The Mg_Ga–Zn_Ga pair in zinc-blende gallium phosphide (space group F-43m) (charge -1, spin 1/2, about Cs symmetry, nucleus: P with 4 Ga at 2.36 to 2.37 Å, 7.54 Å from the atom with the most spin) was studied in HSE06 (remark: probably depends on the cell's size; the isotropic part lacks core polarization), where its A_iso(³¹P) equals 13.9 MHz and its ³¹P dipolar HFC A_dip (A∥ = A_iso + 2A_dip) equals 13.0 MHz.